DFT results

Compound & Symmetry & Method & Result \\
\hline
ordered Cd0.75Hg0.25S0.75Se0.25 & No. 156 & Stillinger-Weber (force field) & Voigt–Reuss–Hill shear modulus 34.23 GPa; E_VRH 86.10 GPa; elastic modulus C11 106.9 GPa; elastic modulus C12 36.29 GPa; elastic modulus C13 33.48 GPa; elastic modulus C33 112.9 GPa \\
TiMo3N4 & No. 187 & MACE-MPA-0 (machine-learned potential) & Voigt–Reuss–Hill shear modulus 177.7 GPa; E_VRH 458.6 GPa; elastic modulus C11 595.3 GPa; elastic modulus C12 241.4 GPa; elastic modulus C13 220.0 GPa; elastic modulus C33 742.7 GPa \\
La2ScTi & No. 25 & PET-OMat-S (machine-learned potential) & Voigt–Reuss–Hill shear modulus 17.87 GPa; E_VRH 45.71 GPa; polycrystalline Poisson's ratio ν (Hill average) 0.279; aggregate compressional wave velocity VP 3.254 km/s; S-wave velocity of the polycrystalline material 1.801 km/s; Debye temperature ΘD from the average sound velocity 196.9 K \\
rock-salt MgS & Fm-3m & r2SCAN meta-GGA & Voigt–Reuss–Hill shear modulus 58.33 GPa; E_VRH 141.2 GPa; elastic modulus C11 153.9 GPa; elastic modulus C12 44.69 GPa; elastic modulus C44 60.96 GPa \\